DFT-HSE06 run on gallium(III) nitride, Ga-site Cd, charge 0, spin 1/2, about Cs symmetry, nucleus: Ga with 4 N at 1.91 to 1.95 Å, 4.77 Å from the atom with the most spin, mean of 2 alike finished: quadrupole coupling eQVzz/h of ⁶⁹Ga = -8.30 MHz, field-gradient asymmetry η = 0.12, net spin on the atom (in its Voronoi cell) = 0.000 electrons, net s spin on the atom (in its PAW sphere) = -0.001 electrons, net d spin on the atom (in its PAW sphere) = 0.001 electrons